DFT results

1. Ga2TeSe, ultrathin sheet: LAK (remark: doubtful: it includes the strain energy of another functional's geometry) mixing energy relative to isostructural GaSe and GaTe sheets 10.65 meV per atom
2. Ga3TeSe2, ultrathin sheet: PET-OMAD-S+D3(BJ) (machine-learned potential) (remark: doubtful: the cell and its end members may not have kept one structure) mixing energy relative to isostructural GaSe and GaTe sheets 5.020 meV per atom